Calculated properties

compound & symmetry & system & functional & remark & result \\
\hline
MoC & P-6m2 & Ru migration by the vacancy mechanism, on Mo's site, paired with a vacancy of Mo & DFT-r2SCAN & - & Bader charge of Ru (in the lowest state) 0.61 e; magnetic moment of Ru (in the lowest state) 0.0 μB; relaxation volume (in the lowest state) -3.7 Å³; shortest Ru-C distance (in the lowest state) 2.19 Å \\
the reaction Ir(CH2CHCH2)(CH2CHCH)* → Ir(CH2CHCH2)* + CH2CHCH* on Si-terminated IrSi(011) (axes b < a < c) & - & - & rev-vdW-DF2 & the barrier may be too low, as DFT didn't follow the whole path & Ir-C distance in the transition state (breaking bond) 2.62 Å; magnitude of the transition state's imaginary frequency (rigid slab) 74 cm-1; net Bader charge on the adsorbate in the transition state -1.09 e; zero-point correction to the forward barrier -0.05 eV \\
Al2O3 on Ga-terminated GaAs(001) & - & Al atom (bonded to 5 O at 1.82 to 1.93 Å; 6.4 Å into the amorphous Al2O3 from the interface) in a stack & r2SCAN ΔSCF on HSE06 geometries & atoms' shifts narrowly missed their lab check; one small model of the interface; the frozen core made Al's shifts 12% off in test molecules & core-level Al 2p binding-energy shift (relative to the mean line inside the amorphous Al2O3) 0.89 eV \\
an isolated pair of neutral Cl and Sb atoms & - & lowest electronic state found, relative to the separate atoms & scalar-relativistic MP2 & not checked against measurements & interaction energy (0.4 Å apart) 2899.9 eV; interaction energy (0.45 Å apart) 2107.5 eV; interaction energy (0.5 Å apart) 1576.1 eV; interaction energy (0.6 Å apart) 936.6 eV; interaction energy (0.7 Å apart) 557.3 eV; interaction energy (0.8 Å apart) 341.4 eV \\
2H-moly disulfide & - & $\mathrm{In_{Mo}}$ & r2SCAN+rVV10 & the spin is unsure & unpaired electrons (charge -2) 1; local moment on the In atom (charge -2, in its PAW sphere) 0.01 μB \\
cubic elemental rhodium & Fm-3m, cubic & isolated [100] nanowire with a diameter of 0.98 nm, made, longitudinal transport at 300 K, 21 atoms per period & DFT-r2SCAN & not checked against measurements; magnetic here, unlike the bulk, perhaps spuriously; functionals differ widely on its moments & ballistic conductance (Fermi level shifted by -0.2 eV) 8.73 G₀; ballistic conductance (Fermi level shifted by -0.1 eV) 10.7 G₀; ballistic conductance (Fermi level shifted by +0.1 eV) 8.61 G₀; ballistic conductance (Fermi level shifted by +0.2 eV) 7.75 G₀ \\
bare TiN(100) & - & ordered monolayer of the thiol C6H6S (R-SH → RS* + ½ H2, R = phenyl), 4.48 molecules per nm², 2 per cell & r2SCAN+rVV10 on rev-vdW-DF2 geometries & this kind of calculation missed its lab check; such changes were mostly too negative & change in work function on coating 0.78 eV \\
gas-phase reaction [CH3][N]1[SiH]2[N]([CH3])[C]12[CH3] → [CH3][N]1[SiH]2[N][C]12[CH3] + CH3 & - & - & ωB97M(2)//PBE0-D3(BJ) & - & reaction enthalpy at 298 K 282.8 kJ/mol \\
ferroelectric orthorhombic hafnium(IV) oxide & - & $\mathrm{O_{i}}$, charge +1, spin 1/2, about C1 symmetry, nucleus: Hf with 8 O at 2.04 to 2.30 Å, 2.19 Å from the atom with the most spin & DFT-HSE06 & this charge is never the stable one; the electron may be partly the host's own; the isotropic part lacks core polarization & principal ¹⁷⁷Hf hyperfine value (smallest in size) -8.24 MHz; principal ¹⁷⁷Hf hyperfine value (middle in size) -8.81 MHz; principal ¹⁷⁷Hf hyperfine value (largest in size) -9.44 MHz \\
bare Mo(110) & - & reaction SiMe3Cl → C3H8ClSi* + H* (by C-H scission; SiMe3Cl = chlorotrimethylsilane), 1.12 nm² cell & r2SCAN+rVV10 & this method missed its lab check on barriers & activation barrier (from the adsorbed state) 0.58 eV; transition-state energy (relative to the separated reactants) -0.22 eV \\
gaseous Cu(iPr-amd)2 & - & iPr-amd: N,N'-diisopropylacetamidinato & PBE0-D3(BJ) & - & dipole moment 0.62 D; HOMO energy -5.36 eV; calculated HOMO-LUMO gap 3.93 eV; zero-point energy 1281.8 kJ/mol; standard entropy at 298 K 750 J/(mol K); harmonic wavenumber of the strongest infrared band 1596 cm-1 \\
wurtzite GaN with In on 41.7% of the cation sites & - & stress-free, one quasi-random Ga28In20N48 cell, lowest unconstrained path found for polarization reversal in 48 formula units & r2SCAN+rVV10 & not checked against measurements & switching barrier 109.6 meV per formula unit \\
gas-phase reaction SiHCl3 → SiCl3 + H & - & - & PBE0-D3(BJ) & not checked against measurements & reaction enthalpy at 298 K 363.9 kJ/mol; reaction entropy at 298 K and 1 bar 120 J/(mol K) \\
F⁻-induced Si-O bond rupture with NH$_4$⁺ present in the Si(OH)$_3$-OSi(OH)$_3$ cluster model of SiO$_2$ in aqueous media & - & reactants plus 3 explicit H2O, preformed etchant complex conc. 1 M, associative mechanism & ωB97M-V/SMD//B3LYP-D4 & this method missed its lab check & electronic energy of the reactant complex relative to the separated reactants -76.8 kJ/mol; electronic energy of the first transition state relative to the separated reactants (Si-F forms) -55.2 kJ/mol; electronic energy of the intermediate relative to the separated reactants (adduct) -74.7 kJ/mol; electronic energy of the second transition state relative to the separated reactants (Si-O breaks) -30.3 kJ/mol; electronic energy of the product complex relative to the separated reactants -53.5 kJ/mol \\
fluorine interstitial solute in the (112)[1-10] symmetric tilt grain boundary of WSi$_2$ with the C11b structure & - & 0.82 nm² per solute atom & DFT-r2SCAN & not checked against measurements & Rice-Wang change in the work of separation per solute atom (negative if embrittling) (solute at its most stable site on either fracture surface) -3.24 eV; change in the work of separation per area (solute at its most stable site on either fracture surface) -0.63 J/m²; free-surface segregation energy from an interstitial site in bulk WSi2 (negative if bound) (solute at its most stable site on either fracture surface) -6.63 eV \\
bare Si(100), with buckled dimers (p(2×2)) & - & Cl atom (bonded to Si of the surface) of the adsorbed product of the step MoO2Cl2 → MoO2Cl* + Cl*, coverage 0.85 per nm² & HSE06 ΔSCF on r2SCAN+rVV10 geometries & its lab check passed, but had no case like this; the product may have lower forms; less sure, as electrons probably drifted into a level that the hole pulls down & core-level Cl 2p3/2 binding energy (from the vacuum level of the adsorbate-free surface, calibrated to one measured line) 203.94 eV \\
splitting of a free MoOClI molecule into neutral MoClI and O fragments & - & - & ωB97M-V//ωB97X-D3(BJ) & not checked against measurements & bond dissociation energy at 0 K 6.48 eV \\
hexagonal gallium mononitride & - & $\mathrm{Ti_{i}}$, charge +2, spin 1, about C3v symmetry, nucleus: Ti with 6 N at 2.12 to 2.34 Å and 6 Ga at 2.34 to 2.65 Å, part of the defect and with the most spin & DD-PBE0 on HSE06 geometries & transition-metal guests' couplings missed their lab check; the orbital term is left out, and may be large & axial ⁴⁷Ti hyperfine coupling b (A∥ = a + 2b) 3.95 MHz \\
gaseous GaMe(AsH3) & - & name: (arsine)(methyl)gallium & B2GP-PLYP-D3(BJ)//ωB97X-D3(BJ) & not checked against measurements; more diffuse functions might bind the anion more; the ion is at best metastable & adiabatic electron affinity -0.02 eV; anion vertical detachment energy 0.14 eV \\
the reaction CH2C* → CH2* + C* on Si-terminated TaSi2(10-12) & - & - & harmonic transition-state theory on optB88-vdW//rev-vdW-DF2 & the same calculation in rev-vdW-DF2 missed its lab check on barriers & log10 of the forward rate constant in s⁻¹ (200 °C) 2.0; log10 of the forward rate constant in s⁻¹ (300 °C) 3.9; log10 of the forward rate constant in s⁻¹ (400 °C) 5.2 \\
graphite(0001) surface & - & one impact of a neutral 5 eV Ar atom, 60° off-normal incidence, aimed along a line 1.80 Å from one top-layer C atom and 0.95 Å from another, substrate temperature 0 K, depths relative to the highest substrate atom, negative above it & r2SCAN molecular dynamics & the total energy wasn't well conserved; one trajectory, not a mean & kinetic energy of the slab (at 1.3 fs) 0.00 eV; kinetic energy of the slab (at 15.6 fs) 0.01 eV; kinetic energy of the slab (at 28.6 fs) 0.03 eV; kinetic energy of the slab (at 41.6 fs) 0.09 eV; kinetic energy of the slab (at 54.6 fs) 0.25 eV; kinetic energy of the slab (at 57.2 fs) 0.28 eV \\
Ir(111), with a quarter layer of O in fcc hollows (2×2) & - & surface O atom (bonded to 3 Ir, and to Zr of the adsorbate; 0.1 Å above the adsorbate-free surface's top heavy atom) beside intact adsorbed Zr(NMe2)4, coverage 0.98 per nm² & r2SCAN+rVV10 & - & shortest bond length O-Ir 2.09 Å; longest bond length O-Ir 2.11 Å; bond length O-Zr (to the adsorbate) 2.26 Å \\
amorphous InGaZnO$_4$ & - & In atom (bonded to 6 O; 3.71 Å from the defect) at interstitial H (charge -1; as H on metal; nearest metals Zn at 1.7 Å, In at 1.8 Å, Zn at 2.8 Å, In at 2.8 Å and Ga at 2.9 Å) & LAK on r2SCAN geometries & such values missed their lab check, which had only other elements; a learned potential made the glass; usually not the lowest form at this charge & quadrupole coupling C_Q of ¹¹⁵In -319 MHz \\
atomic P adsorbed on Al-terminated θ-CuAl2(001) & - & - & RPBE//rev-vdW-DF2 & the same calculation in rev-vdW-DF2 missed its lab check & formation energy (against PH3(g) and H2(g)) -1.28 eV \\